* monoclinic NaLiBF5 (space group No. 15): r2SCAN average high-frequency dielectric constant 1.770, mean long-wavelength refractive index 1.330
* Rh2O3(II)-type In2O3, (001) in-plane biaxial strain of +4.5%: r2SCAN (remark: doubtful) average high-frequency dielectric constant 5.038, mean long-wavelength refractive index 2.245; vs expt.: unstrained In2O3 (Ia-3): electronic permittivity = 3.95, refractive index = 1.95 (at 1250 nm)
* orthorhombic KTlS3 (space group No. 36): LDA (remark: doubtful) average high-frequency dielectric constant 7.224, mean long-wavelength refractive index 2.688
* alpha-RbN3 (space group I4/mcm): r2SCAN+D3(BJ) average high-frequency dielectric constant 2.493, mean long-wavelength refractive index 1.579, refractive index difference ne − no -0.200
* triclinic Cd4Al3GaAs4O4 (space group No. 1): r2SCAN+D3(BJ)-ATM (remark: doubtful) average high-frequency dielectric constant 7.941, mean long-wavelength refractive index 2.818
* monoclinic KBiO2 (space group No. 15): HLE16 average high-frequency dielectric constant 3.369, mean long-wavelength refractive index 1.835
* Cu3ScAl2O6 (space group C2/m): PBEsol average high-frequency dielectric constant 5.905, average lattice thermal conductivity at 300 K 16.04 W m-1 K-1, mean phonon thermal conductivity κph at 300 K, excluding phonon-isotope scattering 16.18 W m-1 K-1, mean long-wavelength refractive index 2.430
* monoclinic BaSrMgAs2 (space group No. 8): PBEsol (remark: doubtful) average high-frequency dielectric constant 9.294, mean long-wavelength refractive index 3.049
* Ba2LaTaSe6 (space group R-3): PBEsol (remark: doubtful) average high-frequency dielectric constant 11.29, mean long-wavelength refractive index 3.360
* ilmenite-type CaSnO3, (0001) in-plane biaxial strain of -1%: r2SCAN+D3(BJ)-ATM average high-frequency dielectric constant 3.554, mean long-wavelength refractive index 1.885, refractive index difference ne − no -0.071
* rhombohedral InAl4PAs4 (space group No. 160), under uniaxial strain of -0.75% in the [0001] direction: PBEsol (remark: doubtful) average high-frequency dielectric constant 9.979, mean long-wavelength refractive index 3.159
* monoclinic InAl4P2Sb3 (space group No. 8): PBEsol (remark: doubtful) average high-frequency dielectric constant 11.85, mean long-wavelength refractive index 3.443